Calculated properties

r2SCAN+rVV10//rev-vdW-DF2 gives the reaction SiCl* → Cl* + Si* on Si-terminated hexagonal MoSi2(10-11) (remark: not checked against measurements) an energy of reaction with all species adsorbed separately of -0.31 eV.
RPBE//rev-vdW-DF2 gives cyclo[C(CHC)CHCCHCHCH](ads) + O(ads) → cyclo[C(CHC)CCCHCHCH](ads) + OH(ads) on Ru(0001) (remark: not checked against measurements) an energy of reaction with all species adsorbed separately of 0.46 eV.
r2SCAN+rVV10 gives the etch step (*Ge)GeCl3 → *GeCl + GeCl2(g) (GeCl2 leaving; once the site has reacted with 2 Cl2) on Cl-terminated Si0.5Ge0.5(100)-(2×1) surface with one Cl per dimer atom (starting site geometry: one Ge bound to Cl (2.17 Å), Cl (2.17 Å), Cl (2.18 Å) and Ge (2.57 Å), cell area: 1.22 nm²) (remark: not checked against measurements; includes the strain of a crowded layer; one random arrangement of the alloy) a reaction energy with the adsorbed products as the final state of -0.21 eV.
rev-vdW-DF2//r2SCAN+rVV10 gives the reaction C5H13O2Si* + H2O → C5H14O2Si + OH* at a full inhibitor layer of trimethoxy(propyl)silane (bound by Si(nPr)(OMe)3 → SiC5H13O2* + CH2O* + ½ H2; 2.0 per nm²) on bare Mo(110) slab (1.54 nm² supercell) (remark: r2SCAN+rVV10 missed its lab check on layers' densities and losses; other bonds change too) an E(adsorbed products) − E(separated reactants) of -0.70 eV, an E(separated products) − E(separated reactants) of 0.54 eV and a gaseous product desorption energy of 1.24 eV.
rev-vdW-DF2//r2SCAN+rVV10 predicts that the reaction OH* + BuPO3H2 → O2P(OH)Bu* + H2O (BuPO3H2 = butylphosphonic acid) on OH-terminated amorphous SiO2 (4.1 OH nm⁻²) (1.45 nm² supercell) (remark: not checked against measurements; one patch of a glass that a learned potential made; the slab has a lower form) has an E(adsorbed products) − E(separated reactants) of -1.16 eV, an E(separated products) − E(separated reactants) of -0.80 eV and a gaseous product desorption energy of 0.36 eV.
optB88-vdW//rev-vdW-DF2 gives the reaction CH2CC(O)CHCCC* + O* → CHCC(O)CHCCC* + OH* on Ir(211) (remark: not checked against measurements) an energy of reaction with all species adsorbed separately of 0.09 eV.
RPBE//r2SCAN+rVV10 predicts that the reaction HfCp(NMe2)3 → Hf(C5H5)(NMe2)2* + NMe2* (HfCp(NMe2)3 = (cyclopentadienyl)tris(dimethylamido)hafnium) on bare W(110) slab (1.13 nm² supercell) (remark: not checked against measurements) has a reaction energy before product desorption, relative to the separated reactants, with the surface annealed of -0.21 eV.
HSE06-D3(BJ)//r2SCAN+rVV10 predicts that the etch step (*Si)2(*SiF)GeF + F2(g) → (*Si)(*SiF)GeF2 + *SiF (F2 breaking the Ge-Si back bond; Ge in place of the reacting Si atom) on Si(100)-(2×1), with one F on each dimer atom (1.18 nm² cell) (remark: not checked against measurements) has a reaction energy referenced to the separated reactants of -6.08 eV.